DFT results

Ru(0001) slab with an ordered (2×2) overlayer of O adatoms in threefold hcp positions (¼ monolayer), surface Ru atom (bonded to 9 Ru, and to Cl of the adsorbate; 1.2 Å below the adsorbate-free surface's top heavy atom; one of 3 alike) beside reacted SiMeCl3 (split into CH3ClSi (on O and Ru) and 2 × Cl (on Ru)), adsorbed at a surface density of 0.99 × 10¹⁴ per cm² by PBEsol ΔSCF on r2SCAN+rVV10 geometries (remark: its lab check passed, but had no case like this; other products may be lower) => Ru 3d5/2 binding energy (referenced to the Fermi level, calibrated to one measured line) 279.73 eV, Ru 3d5/2 binding energy shift relative to the substrate peak -0.27 eV